At the r2SCAN meta-GGA level, the Ti3PtN (11-23) surface in R-3c shows an electron work function of 4.19 eV.
Experimentally, Zr (P63/mmc) has a work function of 4 eV (approximate mid-value of reported values). According to r2SCAN+rVV10, the (20-23) surface of α-Zr in P63/mmc has an electron work function of 3.67 eV.
As measured, Ca (fcc, Fm-3m) has a work function of 2.9 eV. According to r2SCAN+rVV10, the α-Ca (311) surface has an electron work function of 2.85 eV.
According to r2SCAN meta-GGA, the Y2Ni4Ga3 (021) surface in Cmce (nonmagnetic calculation) has an electron work function of 3.37 eV.
According to r2SCAN meta-GGA, the Ti3PbC2 (10-10) surface in P63/mmc has an electron work function of 3.74 eV.
At the r2SCAN meta-GGA level, the Nb2Ir2GeSi (101) surface in P21/c shows an electron work function of 4.65 eV.
According to r2SCAN meta-GGA, the TiNbOs (130) surface in Cmcm has an electron work function of 3.84 eV.
At the r2SCAN meta-GGA level, the (111) surface of Ho2Al3Si2 in C2/m shows an electron work function of 4.18 eV.
According to r2SCAN meta-GGA, the Mo2IrB2 (210) surface in Pnnm has an electron work function of 4.34 eV.
According to DFT (PBEsol), the Ti3C2N (010) surface in Immm has an electron work function of 3.80 eV.
At the DFT (PBEsol) level, the Ta6W (11-20) surface in R-3 shows an electron work function of 4.25 eV.
According to r2SCAN meta-GGA, the Ba3Ru2O7 (001) surface in I4/mmm has an electron work function of 1.63 eV.
According to r2SCAN meta-GGA, the Ta3Te4S2 (20-1) surface in C2/m has an electron work function of 4.97 eV.
According to r2SCAN meta-GGA, the (01-11) surface of NiCuBi2 in P-3m1 (no spin) has an electron work function of 4.26 eV.
According to r2SCAN+rVV10, the inverse perovskite Ba3PbO (211) surface has an electron work function of 2.18 eV.
At the r2SCAN+rVV10 level, the A15 Nb3Pt (211) surface in Pm-3n shows an electron work function of 4.09 eV.
At the r2SCAN meta-GGA level, the Pr2Co15Al2 (10-11) surface in R-3m shows an electron work function of 3.54 eV.
At the r2SCAN meta-GGA level, the Mg4Ag5Cd (110) surface in P4/mmm shows an electron work function of 4.16 eV.
At the r2SCAN meta-GGA level, the Hf5Al2C3 (01-12) surface in R-3m shows an electron work function of 3.79 eV.
At the r2SCAN+rVV10 level, the YRuAl (101) surface in Pnma shows an electron work function of 3.31 eV.
At the r2SCAN+rVV10 level, the Sc10In3Te3 (10-12) surface in P-62m shows an electron work function of 3.79 eV.
At the r2SCAN meta-GGA level, the Eu3CdO (211) surface in Pm-3m shows an electron work function of 2.45 eV.
According to r2SCAN meta-GGA, the Er2Rh3Ga5 (011) surface in Ibam has an electron work function of 4.12 eV.
According to r2SCAN+rVV10, the Sc4Bi3Te (21-30) surface in P63/mmc has an electron work function of 3.92 eV.